Computed values

formula  symmetry  case  method  remark  result
bare GaAs(110)  -  N atom (bonded to H and 2 Si, and to Ga of the surface) of intact adsorbed SiMe3(NHSiMe3), coverage 0.74 per nm²  HSE06 ΔSCF on r2SCAN+rVV10 geometries  not checked against measurements  ΔBE(N 1s) relative to N bonded to H and 2 Si in gas-phase SiMe3(NHSiMe3) 0.58 eV
bare (0001)-oriented titanium surface  -  N atom (in C6H12NSi2; bonded to 2 Si, and to 3 Ti of the surface) of reacted SiMe3(NHSiMe3) (split into C6H12NSi2 (on Ti) and 7 × H (on Ti)), adsorption density 0.84 nm⁻²  RPBE ΔSCF on r2SCAN+rVV10 geometries  not checked against measurements; other products may be lower  core-level N 1s binding-energy shift (relative to N bonded to H and 2 Si in gaseous SiMe3(NHSiMe3), after adding the adsorbate-free surface's work function) -1.39 eV
Al2O3/Al0.25Ga0.75N(0001)  -  N atom (bonded to 3 Ga at 1.86 to 1.88 Å; 0.0 Å from the defect's centre; 1.0 Å into the Al0.25Ga0.75N from the interface at the N face (000-1) of Al0.25Ga0.75N) at an N dangling bond (backed by three Ga) (charge -1; 1.0 Å into the Al0.25Ga0.75N from the interface at the N face (000-1) of Al0.25Ga0.75N) in a stack  r2SCAN ΔSCF on HSE06 geometries  atoms' shifts narrowly missed their lab check; one small model of the interface; the glass has partly ordered  N 1s core-level shift relative to the mean binding energy inside defect-free Al0.25Ga0.75N -1.53 eV
nitrided SiO2 on the (0001) and (000-1) faces of 4H-SiC  -  N atom (bonded to 1 H at 1.03 Å and 3 Si at 1.87 to 1.96 Å; bonded to the added H; 0.9 Å into the 4H-SiC from the interface at the C face (000-1) of 4H-SiC) at interstitial H (charge +1; 0.1 Å into the amorphous SiO2 from the interface at the C face (000-1) of 4H-SiC) in a stack  r2SCAN ΔSCF on HSE06 geometries  atoms' shifts narrowly missed their lab check; one small model of the interface  change in the same atom's N 1s binding energy on introducing the defect 2.64 eV
monoclinic ZrO2(010) between TiN(001) electrodes with 5.5 more O per nm²  -  N atom (bonded to 5 Ti at 2.06 to 2.10 Å; 2.2 Å from the defect's centre; 4.3 Å into the electrode from the electrode's outer plane) at a Ti vacancy (4.3 Å into the electrode from the electrode's outer plane) in a stack  r2SCAN ΔSCF  atoms' shifts narrowly missed their lab check; one small model of the interface  change in the same atom's N 1s binding energy on introducing the defect -0.64 eV
Ru(0001) surface with a monolayer of hydrogen adsorbed at fcc hollow sites  -  N atom (in C16H40N4Ta, which has no bond to the surface; bonded to H, 2 C and Ta) of reacted Ta(NtBu)(NEt2)3 (turned into C16H40N4Ta (with H from the slab, with no bond to the surface)), adsorption density 0.63 nm⁻²  r2SCAN ΔSCF on r2SCAN+rVV10 geometries  not checked against measurements; other products may be lower; the hole is probably overscreened in this small cell  core-level N 1s binding-energy shift (relative to N bonded to 2 C and Ta in gaseous Ta(NtBu)(NEt2)3, after adding the adsorbate-free surface's work function) 2.99 eV; final-state (screening) part of the N 1s shift (relative to N bonded to 2 C and Ta in gaseous Ta(NtBu)(NEt2)3, after adding the adsorbate-free surface's work function) -1.00 eV
diamond-cubic Ge  Fd-3m  In on Ge's site next to N on Ge's site, at the measured lattice, charge 0, atom: N with 3 Ge at 2.06 Å and 1 In at 2.34 Å, part of the defect  HSE06 ΔSCF on r2SCAN geometries  such values missed their lab check; one k-point can split like atoms by about 0.3 eV  N 1s BE shift referenced to the nitrogen-on-germanium defect with charge -1 1.19 eV
Si3N4-on-silicon system with (111) substrate orientation  -  N atom (bonded to 1 H at 1.01 Å and 2 Si at 1.76 to 1.77 Å; 2.4 Å from the defect's centre; 1.2 Å into the amorphous Si3N4 from the interface) at an N vacancy (charge -1; 2.2 Å into the amorphous Si3N4 from the interface) in a stack  r2SCAN ΔSCF on HSE06 geometries  atoms' shifts narrowly missed their lab check; one small model of the interface  change in the same atom's N 1s binding energy on introducing the defect -0.33 eV
wurtzite AlN  -  boron–lithium complex (B_Al–Li_Al), charge -2, atom: N with 1 B at 1.54 Å, 2 Al at 1.86 to 1.87 Å and 1 Li at 2.12 Å, 1.5 Å from the defect  r2SCAN ΔSCF  such values missed their lab check  N 1s core-level shift relative to the perfect crystal -1.66 eV; N 1s initial-state CLS vs. defect-free bulk -1.60 eV; ΔEB(N 1s) due to final-state effects (vs. the pristine host) -0.06 eV
HfO2 (monoclinic, (010) orientation) between TiN(001) electrode layers  -  N atom (bonded to 5 Ti at 2.04 to 2.09 Å; 2.7 Å from the defect's centre; 2.2 Å into the electrode from the electrode's outer plane) at Si on Ti's site (0.5 Å outside the electrode's outer plane) in a stack  PBEsol ΔSCF on r2SCAN geometries  atoms' shifts narrowly missed their lab check; one small model of the interface; the stack has a lower, rebuilt form  change in the same atom's N 1s binding energy on introducing the defect -0.43 eV; N 1s ΔBE, initial-state part (with defect minus without, same atom) -0.42 eV; final-state contribution to the N 1s core-level shift relative to the same atom without the defect -0.01 eV
hydroxylated m-HfO2(-111) with terminal and bridging OH coverages of 2.3 and 2.3 nm⁻²  -  N atom (bonded to 2 C and Si, and to Hf of the surface) of intact adsorbed SiH3(NEt2), adsorption density 0.76 nm⁻²  HSE06 ΔSCF on r2SCAN+rVV10 geometries  not checked against measurements  core-level N 1s binding-energy shift (relative to N bonded to 2 C and Si in gaseous SiH3(NEt2)) -0.88 eV
distorted cubic TaN(100) without adsorbates  -  N atom (bonded to 2 C and Hf, and to Ta of the surface; N-C 1.47 Å, N-Hf 2.29 Å, N-surface Ta 2.30 Å; one of 2 alike) of intact adsorbed Hf(NMe2)4, adsorption density 0.65 nm⁻²  r2SCAN ΔSCF on r2SCAN+rVV10 geometries  not checked against measurements; the thin slab distorts; the surface is metastable, as it has a lower form; the slab is probably too thin, so it may be 0.4 eV off; the hole is probably overscreened in this small cell  N 1s core-level shift relative to N bonded to 2 C and Hf in gas-phase Hf(NMe2)4 (adsorbate-free surface's work function added) -0.44 eV; final-state (screening) part of the N 1s shift (relative to N bonded to 2 C and Hf in gaseous Hf(NMe2)4, after adding the adsorbate-free surface's work function) -1.90 eV